* SnPbO₃ [Amm2, no. 38], uniaxial strain ε = -1% along [001]: DFT (PBE) strain energy per atom 0.760 meV per atom, σ (uniaxial, tension positive) -1.585 GPa
* Ge₄SSe₃ [Pm, no. 6], biaxial ε_∥ = -1%, (001) plane: rev-vdW-DF2 strain energy per atom 1.606 meV per atom, avg. in-plane stress (+ = tension) -1.060 GPa
* AlGaP₂ [P4̄m2, no. 115], biaxial ε_∥ = -2.4%, (100) plane: GFN1-xTB (tight binding) strain energy per atom 11.16 meV per atom, avg. in-plane stress (+ = tension) -3.513 GPa
* GdNaSSe [R3m, no. 160], biaxial ε_∥ = -1.5%, (0001) plane: MACE-MPA-0 (machine-learned potential) strain energy per atom 3.400 meV per atom, avg. in-plane stress (+ = tension) -1.472 GPa